amorphous InGaZnO4 of low density (4.75 g/cm³), O atom (neighbours Ga at 1.88 Å (which has 4 O), In at 2.04 Å (4 O), In at 2.19 Å (4 O); 3.09 Å from the defect) at an O vacancy (charge +2; the missing O was bonded to 1 In, 1 Ga and 1 Zn; nearest metals In at 2.4 Å, Zn at 2.5 Å, Ga at 3.0 Å, Ga at 3.4 Å and Zn at 3.8 Å) by r2SCAN with a full core hole (remark: such values missed their lab check; a learned potential made the glass; includes a lasting rearrangement of the glass) → shift of the onset of the O K-edge absorption (relative to the same atom without the defect) -0.84 eV, shift of the centroid of the O K-edge absorption (relative to the same atom without the defect) 0.03 eV
amorphous InZnO_x (In/Zn = 5/1), O atom (of a hydroxyl; neighbours Zn at 2.17 Å (which has 5 O), In at 2.19 Å (5 O), In at 2.34 Å (6 O); H at 0.969 Å; 0.97 Å from the defect) at interstitial H (charge +1; as a hydroxyl; nearest metals Zn at 2.5 Å, In at 2.6 Å, In at 2.6 Å, In at 3.0 Å and Zn at 3.2 Å), smeared by 1 eV, energy axis anchored to the peak position measured for ZnO by r2SCAN with a full core hole (remark: not checked against measurements; a learned potential made the glass) → peak cross-section of the O K-edge absorption (1st of 3 peaks) 1.31 Mb, peak cross-section of the O K-edge absorption (2nd of 3 peaks) 1.01 Mb, peak cross-section of the O K-edge absorption (3rd of 3 peaks) 0.92 Mb
amorphous In2O3, In atom (with a share of the trapped electrons; neighbours O at 2.16, 2.22, 2.27 and 2.33 Å; nearest metal In at 2.83 Å; 3.34 Å from the defect) at interstitial H (charge -1; as a hydroxyl; nearest metals In at 2.5 Å, In at 2.6 Å, In at 2.8 Å, In at 2.8 Å and In at 3.0 Å) by DFT (r2SCAN) (remark: a learned potential made the glass; it may ionize in a larger cell; metals trap two of the electrons, and in HSE06 such forms are almost never as stable as charge +1; includes a lasting rearrangement of the glass) → gain of s electrons in the atom's sphere (relative to the same atom without the defect) 0.17
Ru [Fm-3m], under a constant hydrostatic pressure of 4 GPa, in shear on (111) along [11-2], other stresses relaxed, stress and strain counted from the hydrostatic state by DFT (r2SCAN) (remark: past the first instability in r2SCAN) → lowest phonon frequency (over a small supercell's wavevectors without the translations, negative if imaginary, at 10.5% shear strain) -1.15 THz, lowest phonon frequency (over a small supercell's wavevectors without the translations, negative if imaginary, at 14% shear strain) -3.02 THz, lowest phonon frequency (over a small supercell's wavevectors without the translations, negative if imaginary, at 21% shear strain) -5.29 THz